First-principles data

DFT (PBEsol) predicts that Zn_Ti in A15 Ti3Ir [Pm-3n, #223] (with 16.7% zinc) has a DOS within ~0.4 eV of EF of 1.055 states/eV per atom.

DFT (PBEsol) gives Fe_Cr in CrCuAl2 [P4/mmm, #123] (1 of 8 replaced) a DOS within ~0.4 eV of EF of 0.559 states/eV per atom, a spin polarisation near the Fermi level of 2.62 %, a M_tot per cell of 10.55 μ_B and a largest local spin magnetic moment μ_spin of 1.586 μ_B.

rev-vdW-DF2 gives neutral Hf_Ti (14-fold site) in HfTi4N [P-1, #2] (cell size N_atoms = 36) a DOS within ~0.4 eV of EF of 0.941 states/eV per atom.

r2SCAN+D3(BJ) predicts that WTiMo2S8 [P3m1, #156] has a DOS within ~0.4 eV of EF of 0.143 states/eV per atom.

r2SCAN meta-GGA gives NbRh2Cu [P4/mmm, #123] a DOS within ~0.4 eV of EF of 0.301 states/eV per atom.

r2SCAN meta-GGA predicts that YAg2In [Fm-3m] has a DOS within ~0.4 eV of EF of 0.355 states/eV per atom.

HISS predicts that Rh_Pt in PtAgF4 [Fmmm, #69] (1 of 4 replaced) (remark: doubtful: it relaxed to a cell whose proportions differ from the given one's by over 8%) has a DOS within ~0.4 eV of EF of 0.000 states/eV per atom, a M_tot per cell of 3 μ_B and a largest local spin magnetic moment μ_spin of 1.433 μ_B.

r2SCAN meta-GGA gives Cd_Mg in MgLaPd4In2 [R-3m, #166] (1 of 4 replaced) a DOS within ~0.4 eV of EF of 0.472 states/eV per atom.

DFT (PBEsol) gives neutral V_Fe (site 4 of 4) in MnFe9Co2 [P4/mmm, #123] (cell size N_atoms = 24) a DOS within ~0.4 eV of EF of 1.062 states/eV per atom, a spin polarisation near the Fermi level of 13.41 %, a M_tot per cell of 47.1 μ_B and a largest local spin magnetic moment μ_spin of 2.555 μ_B.

HSE06 hybrid DFT gives Pt substituting for Cu (site 2 of 5) in Cu5Al11 [P4mm] (20% Pt) a DOS within ~0.4 eV of EF of 0.300 states/eV per atom.

r2SCAN+D3(BJ)-ATM gives a neutral Y vacancy (4-fold site) in Y5InGa2 [I4/mcm] (32-atom cell) a DOS within ~0.4 eV of EF of 0.776 states/eV per atom.

r2SCAN+SOC predicts that neutral N_i in BaAgZn2 [R-3m, #166] (cell size N_atoms = 32) has a DOS within ~0.4 eV of EF of 0.524 states/eV per atom.

DFT (PBEsol) gives Sn_P in BaNbP2O8 [P-3m1, #164] (1 of 6 replaced) a DOS within ~0.4 eV of EF of 0.009 states/eV per atom.

HSE06 hybrid DFT gives neutral V_Bi in SrGaBi [Pnma, #62] (cell size N_atoms = 24) a DOS within ~0.4 eV of EF of 0.209 states/eV per atom.

DFT (PBEsol) predicts that La_Eu in EuMg2Sb2 [P-3m1, #164] (1 of 6 replaced) (remark: doubtful) has a DOS within ~0.4 eV of EF of 1.028 states/eV per atom.

r2SCAN meta-GGA predicts that Sc5As3 [P6_3/mcm, #193] has a DOS within ~0.4 eV of EF of 0.707 states/eV per atom.